DFT results

When the (112̄0) InRhSrZn surface in No. 160 (6.6-Å-thick slab) is calculated with HSE06 (remark: doubtful: it includes the strain energy of another functional's geometry), the surface energy γ is 0.82 J/m^2.
We ran vdW-DF-C09 on the (110) Ga₂In₃Sn₂ surface in No. 12 (9.1-Å-thick slab) (remark: doubtful: it includes the strain energy of another functional's geometry) and found that its surface energy γ is 0.63 J/m^2.
We ran PET-OMat-S (machine-learned potential) on the (110) Pt₅ScZn₄ surface in No. 123 (8.2-Å-thick slab) and found that its surface energy γ is 1.30 J/m^2.
We ran PBEsol on the (101̄0) CrRh₂ surface in No. 194 (9.2-Å-thick slab) (remark: doubtful) and found that its surface energy γ is 2.88 J/m^2.
When the (100) surface of YRhBi2 in P4/nmm (6.8 Å film) is calculated with LDA (remark: doubtful: it includes the strain energy of another functional's geometry), the surface energy γ is 0.94 J/m^2.
We ran HSE06 on the (112̄0) C₂InZnZr₄ surface in No. 187 (8.3-Å-thick slab) (remark: doubtful: it includes the strain energy of another functional's geometry) and found that its surface energy γ is 1.96 J/m^2.
When the (110) Bi₃Ca₂In₂ surface in No. 12 (8.7-Å-thick slab) is calculated with PET-OMAD-S (machine-learned potential) (remark: doubtful), the surface energy γ is 0.45 J/m^2.
When the (101̄1) D019 Fe₃Ge surface in No. 194 (12.0-Å-thick slab) is calculated with PET-OMat-S (machine-learned potential), the surface energy γ is 1.90 J/m^2.
When the (100) BiTeU surface in No. 129 (10.9-Å-thick slab) is calculated with PBEsol+D4 (remark: doubtful: it includes the strain energy of another functional's geometry), the surface energy γ is 1.07 J/m^2.
We ran r²SCAN+rVV10 on the (010) GeNiV surface in No. 11 (10.1-Å-thick slab) and found that its surface energy γ is 2.40 J/m^2.
We ran r2SCAN on the (001) AsBaCu surface in No. 198 (6.6-Å-thick slab) and found that its surface energy γ is 0.62 J/m^2.
When the (001) surface of Fr2HgF2Cl2 in I4/mmm (8.0 Å film) is calculated with HSE06, the surface energy γ is 0.03 J/m^2.
We ran SevenNet-0+D3(BJ) (machine-learned potential) on the (100) STe₂Zn₃ surface in No. 44 (12.4-Å-thick slab) and found that its surface energy γ is 0.42 J/m^2.
We ran EAM (force field) on the (100) Co₃Ni₈ surface in No. 12 (11.3-Å-thick slab) and found that its surface energy γ is 2.74 J/m^2.
When the (110) AgCu₅ surface in No. 38 (6.7-Å-thick slab) is calculated with PET-OMAD-S (machine-learned potential), the surface energy γ is 1.64 J/m^2.
When the (110) NbSnTi₂ surface in No. 63 (10.4-Å-thick slab) is calculated with PBEsol, the surface energy γ is 1.69 J/m^2.